First-principles data

We ran r2SCAN+rVV10 on the reaction Si-O + NH3 → Si-NH2 + H-O of one molecule with one Si-O bond in densified a-SiO2 (bare glass before the molecule comes, one 1.63 Å Si–O bond chosen for a low-energy product, attacked Si bonded to 4 O, leaving O bonded to 2 Si at 138° to the reacting bond) (remark: the glass is a bond-switching model) and found that its Bader charge on the attacked Si atom is 3.26 e and its Bader charge on the leaving O atom is -1.62 e.

We ran r2SCAN+rVV10 on the reaction Si-N + HCl → Si-Cl + H-N of one molecule with one Si-N bond in hydrogenated a-SiCN containing 21 atom % H (Si46N32C26H28 supercell) (at one 1.73 Å bond picked as typical, with the attacked Si bonded to 2 N and 2 C, and the leaving N to 3 Si at angles of 121° and 122° to the bond, in the product) (remark: the glass is a bond-switching model; the attacked bond doesn't fully break) and found that its Bader charge on the attacked Si atom is 2.88 e, its Bader charge on the leaving N atom is -2.00 e, its net atomic charge of the molecule's Cl from Bader analysis is -0.73 e and its atoms-in-molecules (AIM) net charge of the transferred hydrogen is 0.45 e.